First-principles data

Crystal; Symmetry; Theory; Result
tetragonal Ti2MoTl; P4/mmm, no. 123; r²SCAN; cell volume per atom 17.6 A^3/atom
Ag2HgSiSe2S2; C2; strained cells' levels (r2SCAN, without spin-orbit coupling); deformation potential constant E1 for electrons 6.2 eV